Compound	Space group	Functional	Result
CuCrO2	R-3m	r²SCAN+U	thermal-conductivity-weighted median phonon mean free path Λ$_{50}$ at 300 K (Boltzmann transport, r2SCAN with Hubbard U) 117.9 nm; 4-phonon to total scattering rate ratio τ$_{4ph}$⁻¹/τ$_{tot}$⁻¹ for heat-carrying modes (phonon BTE, r2SCAN+U, 300 K) 16.6 %
(100) As1 Tl5 surface	C2/m, #12	r²SCAN	surface energy γ 0.23 J m-2